First-principles data

With HSE06 on r2SCAN geometries, we obtain for an O atom (bonded to 2 Ga and 2 Zn; 3.17 Å from the defect) at an O vacancy holding one H (charge -1; as H on metal; the missing O was bonded to 1 In and 3 Ga; nearest metals Ga at 2.0 Å, Ga at 2.2 Å, Ga at 2.5 Å, In at 2.5 Å and In at 2.9 Å) in amorphous InGaZnO4 (remark: such values missed their lab check; a learned potential made the glass; metals trap two of the electrons, and in HSE06 such forms are almost never as stable as charge +1) a quadrupole coupling C_Q of ¹⁷O of -4.32 MHz.